crystal, system, functional, remark, ²H quadrupole coupling constant C_Q [MHz], quadrupolar asymmetry
low-density amorphous structure of InGaZnO4 at 5.53 grams per cubic centimetre, "H atom (neighbours Ga at 1.56 Å (which has 3 O), In at 2.31 Å (4 O); nearest O at 2.58 and 2.76 Å) at an O vacancy holding one H (charge -1; as H on metal; the missing O was bonded to 1 In and 2 Ga; nearest metals Ga at 1.6 Å, In at 2.3 Å, Ga at 2.6 Å, Zn at 3.5 Å and Ga at 3.5 Å)", DFT-r2SCAN, "such values missed their lab check, which had only other elements; a learned potential made the glass; metals trap two of the electrons, and in HSE06 such forms are almost never as stable as charge +1; includes a lasting rearrangement of the glass", 0.076, 0.12